GaAl2As3 (#44) was studied in GLLB-SC, where its hole effective mass mh* harmonically averaged over directions equals 0.230 m_0.

In6N5P (#156) ((0001) biaxial strain, ε = -0.8%) was studied in DFT (r2SCAN), where its lattice parameter a equals 3.604 angstrom, its c lattice constant equals 18.02 angstrom, its ρ equals 6.472 g/cm^3, its average nearest-neighbor distance ⟨dNN⟩ equals 2.193 angstrom, its minimum first-shell coordination distance d_min of P equals 2.437 angstrom and its d_max from P to its first coordination shell equals 2.568 angstrom.